{"compound": "Zr2IrPd", "space_group": "Amm2", "method": "DFT (r2SCAN)", "remark": "metallic, and in good metals electrons carry most of the heat", "ratio of bulk modulus to shear modulus": 5.37, "longitudinal sound velocity [km s⁻¹]": 4.39, "v_t [km s⁻¹]": 1.70, "average sound speed v_avg [km s⁻¹]": 1.92, "θ_D [K]": 216, "glass limit of κ_lat [W/m·K]": 0.62}
{"compound": "Ba₃Rh₇Zn₂", "space_group": "R3̄m, rhombohedral", "method": "DFT (r2SCAN)", "remark": "metallic, and in good metals electrons carry most of the heat", "ratio of bulk modulus to shear modulus": 3.08, "longitudinal sound velocity [km s⁻¹]": 4.17, "v_t [km s⁻¹]": 1.99, "average sound speed v_avg [km s⁻¹]": 2.23, "θ_D [K]": 249, "glass limit of κ_lat [W/m·K]": 0.64}
{"compound": "W4Co2C", "space_group": "Fd-3m", "method": "DFT (r2SCAN)", "remark": "metallic, and in good metals electrons carry most of the heat", "ratio of bulk modulus to shear modulus": 2.05, "longitudinal sound velocity [km s⁻¹]": 5.77, "v_t [km s⁻¹]": 3.14, "average sound speed v_avg [km s⁻¹]": 3.50, "θ_D [K]": 447, "glass limit of κ_lat [W/m·K]": 1.2}
{"compound": "Cu5Sn2Te7", "space_group": "C2", "method": "r2SCAN+rVV10", "remark": "metallic, and in good metals electrons carry most of the heat", "ratio of bulk modulus to shear modulus": 2.71, "longitudinal sound velocity [km s⁻¹]": 3.69, "v_t [km s⁻¹]": 1.84, "average sound speed v_avg [km s⁻¹]": 2.06, "θ_D [K]": 203, "glass limit of κ_lat [W/m·K]": 0.45}